fragmentation of adsorbed CH3CCH2N(CH3)CH3 into N(CH3)2 and CH3CCH2 adspecies on Al-terminated NiAl(100)
functional: r²SCAN+rVV10//rev-vdW-DF2
remark: the same calculation in rev-vdW-DF2 missed its lab check
activation barrier from the adsorbed reactant: 0.82 eV

Si, Fe–B complex (Fe_i–B_Si), N↑ − N↓ equivalent to 4 μB at q = +1 and 3 μB at q = 0
functional: r2SCAN meta-GGA
remark: one charge would lose its carrier to a band; from an extrapolated curve; such barriers missed their lab check, and real ones can be far lower
classical capture barrier from the configuration-coordinate curves (hole capture at charge 0): 0.15 eV

elementary step C2H2* → 2 CH* on a CoAl(110) slab exposing both Al and Co and precovered with 4.4 AlCl/nm², 0.91 nm² of surface per periodic cell
functional: r²SCAN+rVV10//rev-vdW-DF2
remark: not checked against measurements; the slab's lower magnetic state isn't used
reaction energy (each species adsorbed separately): 0.46 eV

β-Si3N4(0001) with 6.0 NH2 and 6.0 NH per nm², band of the bend of CH bonded to two C and Ru (mixed with the C-C stretch of CH bonded to two C and Ru; the highest in wavenumber of 7 such; 2 modes per cell) at the reacting site after the step Ru(chd)(CO)3 → Ru(chd)(CO)2* + CO (chd = 1,3-cyclohexadiene), 1.5 nm² cell
functional: GGA-PBEsol
remark: not checked against measurements; the product may have lower forms
infrared intensity (per cell, field normal to the surface): 0.1 km/mol

cubic perovskite SrTiO3, substitutional P on the O site (P_O)
functional: r2SCAN meta-GGA
distance from the P atom to its nearest neighbour, O (charge +7): 1.53 Å
displacement of the P atom from the lattice site (charge +7): 1.07 Å

decomposition of surface-bound CH3C(O)CHC(CH2)O to surface-bound CH3C(O)CHCCH2 and O on Si-terminated IrSi(011) (b < a < c) bearing an Si precoverage of 15.3 per nm², 1.57 nm² of surface per periodic cell
functional: rev-vdW-DF2
remark: this method missed its lab check on clean surfaces' barriers; the barrier may be too high, as the path starts above the reactants' lowest state; the surface itself rearranges; the layer is metastable
energy of the transition state less that on the clean surface, both relative to the gas: -0.33 eV

W(110)/amorphous Al2O3/W(110) with an excess of 6.2 O atoms nm⁻², W atom (bonded to 2 O at 2.18 to 2.26 Å and 10 W at 2.65 to 3.21 Å; 3.6 Å from the defect's centre; in the electrode's outer plane) at F on O's site (1.8 Å into the amorphous Al2O3 from the electrode's outer plane) in a stack
functional: PBEsol ΔSCF on r²SCAN geometries
remark: atoms' shifts narrowly missed their lab check; one small model of the interface; the stack has a lower, rebuilt form; includes a wider rearrangement of the stack; atoms move off their sites
core-level W 4f binding-energy shift (relative to the same atom without the defect): -0.42 eV
initial-state part of the W 4f shift (relative to the same atom without the defect): -0.37 eV
final-state (screening) part of the W 4f shift (relative to the same atom without the defect): -0.05 eV

gaseous Co(vtms)(CO)2(NO), name: dicarbonyl(nitrosyl)(vinyltrimethylsilane)cobalt
functional: G0W0@ωB97X-D3(BJ)//ωB97X-D3(BJ)
remark: not checked against measurements; spin-contaminated
binding energy of occupied level 25 (counted from the highest, with levels of like energy grouped): 15.4 eV
binding energy of occupied level 26 (counted from the highest, with levels of like energy grouped): 15.7 eV
binding energy of occupied level 27 (counted from the highest, with levels of like energy grouped): 15.9 eV
binding energy of occupied level 28 (counted from the highest, with levels of like energy grouped): 16.1 eV
binding energy of occupied level 29 (counted from the highest, with levels of like energy grouped): 16.3 eV
binding energy of occupied level 30 (counted from the highest, with levels of like energy grouped): 16.4 eV

free-standing wz-GaN(0001) (bulk space group P6_3mc, thickness of 7 cation layers), 2×2 in-plane supercell, A = 35 Å², 3 OH⁻ added to the positive termination and an equal number of H⁺ to the negative one
functional: r²SCAN+rVV10
remark: not checked against measurements
mean bond length of N bound to 3 cations (at the polarization's negative face): 1.88 Å
mean Bader charge of N bound to 3 cations (at the polarization's negative face): -1.60 e
mean bond length of NH bound to 3 cations (at the polarization's negative face): 1.96 Å
mean Bader charge of NH bound to 3 cations (at the polarization's negative face): -1.10 e

the reaction CCHNH2* → CCHNH* + H* on Co/Si-terminated CoSi2(110)
functional: RPBE//rev-vdW-DF2
remark: not checked against measurements
reaction energy (each species adsorbed separately): 0.24 eV

zircon (ZrSiO4), Mo interstitial (Mo_i), using elemental reference phases for the atomic chemical potentials
functional: rev-vdW-DF2 with HSE06 band edges
remark: a lower state may be missing; not checked against measurements
formation energy with Fermi level in mid gap: 5.01 eV
most stable charge with Fermi level in mid gap: 2 e

gas-phase reaction Ru(TMM)(CO)2 + GeH4 → RuH(GeH3)(TMM)(CO)2, tmm: trimethylenemethane
functional: PW6B95-D3(BJ)//ωB97X-D3(BJ)
remark: the same calculation in ωB97M-V missed its lab check on transition metals' reaction enthalpies; a species has a lower, rearranged form; the bond is only partly broken in the product
reaction enthalpy at 298 K: -98.3 kJ/mol